Calculated properties

1. Au<sub>2</sub>SbTe (space group Amm2): r²SCAN average volume per atom 25 Å³/atom
2. In<sub>3</sub>N<sub>2</sub>PY<sub>6</sub> (space group C2/m): r²SCAN mass per unit volume 5.691 g cm⁻³, mean NN distance 2.672 Å, lattice parameter a 6.328 Å, b lattice parameter 10.97 Å, cell length c 8.159 Å, lattice parameter β (conventional cell) 105.1 deg